Calculated properties

crystal, symmetry, theory, result
MnBaS3, Pnma, DFT-r2SCAN, number of 5p electrons per barium atom in filled states 6.0; centroid of the occupied Ba 5p PDOS (E_VBM = 0) -12.60 eV; number of 3d electrons per manganese atom in filled states 5.3; centroid of the occupied Mn 3d PDOS (E_VBM = 0) -3.43 eV; number of 3p electrons per sulfur atom in filled states 4.9; centroid of the occupied S 3p PDOS (E_VBM = 0) -2.55 eV
Y5AuGa2, I4/mcm, DFT-r2SCAN, number of 4d electrons per yttrium atom in filled states 2.0; occupied Y 4d band center relative to the Fermi level -1.57 eV; number of 5d electrons per gold atom in filled states 9.5; occupied Au 5d band center relative to the Fermi level -4.79 eV; number of 4s electrons per gallium atom in filled states 1.1; occupied Ga 4s band center relative to the Fermi level -6.36 eV
HfIr4Zn2Sn, P4/mmm, DFT-r2SCAN, number of 5d electrons per hafnium atom in filled states 3.1; occupied Hf 5d band center relative to the Fermi level -3.59 eV; number of 5d electrons per iridium atom in filled states 8.3; occupied Ir 5d band center relative to the Fermi level -2.96 eV; number of 3d electrons per zinc atom in filled states 10; occupied Zn 3d band center relative to the Fermi level -7.49 eV
InAu6Pt, Amm2, DFT-r2SCAN, number of 5d electrons per platinum atom in filled states 9.2; occupied Pt 5d band center relative to the Fermi level -2.73 eV; number of 5d electrons per gold atom in filled states 9.7; occupied Au 5d band center relative to the Fermi level -4.50 eV; number of 5s electrons per indium atom in filled states 1.3; occupied In 5s band center relative to the Fermi level -6.42 eV
HfCr2MgS6, R3, DFT-r2SCAN, number of 3d electrons per chromium atom in filled states 4.7; centroid of the occupied Cr 3d PDOS (E_VBM = 0) -2.19 eV; number of 5d electrons per hafnium atom in filled states 2.5; number of 3p electrons per sulfur atom in filled states 4.8; centroid of the occupied S 3p PDOS (E_VBM = 0) -2.65 eV
HgInIBr4, C2/m, r²SCAN+rVV10, number of 5d electrons per mercury atom in filled states 10; centroid of the occupied Hg 5d PDOS (E_VBM = 0) -5.87 eV; number of 5s electrons per indium atom in filled states 0.9; centroid of the occupied In 5s PDOS (E_VBM = 0) -6.02 eV; number of 5p electrons per indium atom in filled states 1.4; number of 5p electrons per iodine atom in filled states 5.3
Ga4Au2Zr3, C2/m, DFT-r2SCAN, number of 4p electrons per gallium atom in filled states 2.4; occupied Ga 4p band center relative to the Fermi level -3.35 eV
AlS, Pnnm, DFT-r2SCAN, number of 3p electrons per aluminum atom in filled states 1.7; number of 3p electrons per sulfur atom in filled states 4.7; centroid of the occupied S 3p PDOS (E_VBM = 0) -3.48 eV
Ta3Ca2Ba5O15, I4/m, DFT-r2SCAN, number of 5p electrons per barium atom in filled states 5.9; occupied Ba 5p band center relative to the Fermi level -10.60 eV; number of 5d electrons per tantalum atom in filled states 2.4; occupied Ta 5d band center relative to the Fermi level -3.12 eV; number of 2p electrons per oxygen atom in filled states 5.1; occupied O 2p band center relative to the Fermi level -1.71 eV
C9H11AlO2Se, P-1, r²SCAN+rVV10, number of 3p electrons per aluminum atom in filled states 1.0; centroid of the occupied Al 3p PDOS (E_VBM = 0) -4.79 eV; number of 1s electrons per hydrogen atom in filled states 0.8; centroid of the occupied H 1s PDOS (E_VBM = 0) -5.48 eV; number of 2p electrons per carbon atom in filled states 2.9; centroid of the occupied C 2p PDOS (E_VBM = 0) -3.85 eV
BiPd4Sr2As3, P-4m2, DFT-r2SCAN, number of 4d electrons per palladium atom in filled states 9.4; occupied Pd 4d band center relative to the Fermi level -3.20 eV; number of 6s electrons per bismuth atom in filled states 1.8; occupied Bi 6s band center relative to the Fermi level -11.17 eV; number of 6p electrons per bismuth atom in filled states 3.3; occupied Bi 6p band center relative to the Fermi level -3.47 eV
C9H11Br2NO5, P-1, r²SCAN+rVV10, number of 2p electrons per carbon atom in filled states 2.6; centroid of the occupied C 2p PDOS (E_VBM = 0) -4.63 eV; number of 1s electrons per hydrogen atom in filled states 0.7; centroid of the occupied H 1s PDOS (E_VBM = 0) -4.98 eV; number of 2p electrons per oxygen atom in filled states 4.4; centroid of the occupied O 2p PDOS (E_VBM = 0) -3.44 eV